Simulation summary

Sr₂CaO₃ (space group P-3m1, #164) | optB86b-vdW | m_e*: 0.53 mₑ
Sc₄C₂F (space group R-3m, #166) | HISS | calculated energy gap: 0.0 eV